According to DFT (r2SCAN), Si on Hf's site next to interstitial Li in monoclinic HfO2 in P21/c (in its lowest form at each charge) (remark: not checked against measurements) has a lowest principal value of the force dipole tensor at defect charge q = +1, Fermi level at the top of the valence band (positive when it dilates the crystal) of -19.0 eV, an elastic dipole tensor, middle principal component, q = +1, E_F at VBM, positive if the defect expands the lattice of -4.2 eV and a highest principal component of the elastic dipole tensor, P_max (charge state +1, Fermi level at the valence band maximum, positive for expansion of the host) of 4.6 eV.

At the hybrid DFT (HSE06) level, a complex of substitutional chlorine on the carbon site and substitutional scandium on the silicon site in 4H-silicon carbide (lowest formation energy configuration for each q) (remark: not checked against measurements) shows a lowest principal value of the force dipole tensor at defect charge q = +2, Fermi level at the top of the valence band (positive when it dilates the crystal) of 7.3 eV, an elastic dipole tensor, middle principal component, q = +2, E_F at VBM, positive if the defect expands the lattice of 36.3 eV and a highest principal component of the elastic dipole tensor, P_max (charge state +2, Fermi level at the valence band maximum, positive for expansion of the host) of 36.3 eV.